* reaction WCl5(g) + 5/2 H2(g) → W(s) + 5 HCl(g): CCSD(T) with measured sublimation enthalpies reaction enthalpy at 298 K -0.13 eV
* reaction Ru(chd)(CO)3(g) + 1/2 O2(g) → Ru(s) + C6H6(g) + 3 CO(g) + H2O(g), chd: 1,3-cyclohexadiene: CCSD(T) with measured sublimation enthalpies reaction enthalpy at 298 K -0.94 eV
* reaction Ni(Me-amd)2(g) + 7/2 CH3OH(g) → Ni(s) + 7/2 CO(g) + 2 N2(g) + 8 CH4(g), Me-amd: N,N'-dimethylacetamidinate: ωB97M(2) with measured sublimation enthalpies (remark: the same calculation in ωB97M-V missed its lab check) reaction enthalpy at 298 K -3.80 eV
* reaction MoF6(g) + 7 Si2Cl6(g) → MoSi2(s) + 21/2 SiCl4(g) + 3/2 SiF4(g): CCSD(T) with measured sublimation enthalpies and rev-vdW-DF2's formation energy of the solid reaction enthalpy at 298 K -12.00 eV
* reaction MoCp(CO)2(NO)(g) + 11/16 CH3CH2OH(g) → Mo(s) + 7/8 CpH(g) + 1/8 CH2CHCCH(g) + 11/16 CH3CHO(g) + 3/2 CO2(g) + 5/8 HCN(g) + 3/16 N2(g): ωB97M-V with measured sublimation enthalpies (remark: this method missed its lab check) reaction enthalpy at 298 K -1.63 eV
* reaction 1/2 [Cu(Me-amd)]2(g) + 1/4 O3(g) → Cu(s) + 3/4 HMe-amd(g) + 1/4 CH3NC(CH3)NCO(g) + 1/4 O2(g), HMe-amd: N,N'-dimethylacetamidine, Me-amd: N,N'-dimethylacetamidinate: ωB97M-V with measured sublimation enthalpies (remark: this method missed its lab check) reaction enthalpy at 298 K -1.27 eV
* reaction Ir(hfac)(CO)2(g) + 5/2 O2(g) → Ir(s) + 5/2 CF2O(g) + 2 CO2(g) + 5/2 CO(g) + HF(g), hfac: hexafluoroacetylacetonate: ωB97M(2) with measured sublimation enthalpies (remark: the same calculation in ωB97M-V missed its lab check) reaction enthalpy at 298 K -9.26 eV
* the reaction 7 Al(CH3CH(CH2)CH3)3(g) + 2 Ni(CH2CHCH2)Cp(g) → Ni2Al3(s) + 2 Al(CH3CH(CH2)CH3)2(CH2CHCH2)(g) + 2 AlCp(g) + 17 CH3C(CH2)CH3(g) + 17/2 H2(g): ωB97M(2) with measured sublimation enthalpies and rev-vdW-DF2's formation energy of the solid (remark: the same calculation in ωB97M-V missed its lab check) reaction enthalpy at 298 K 11.48 eV